HSE06@PBE predicts that the (11-20) face of Zr2Pt2GeSi (space group R3m, No. 160) (film 8.7 angstroms in thickness) (remark: doubtful: the step to a band edge, which was taken from another method's bands, may not hold here) has an E_vac − E_VBM of 3.95 eV.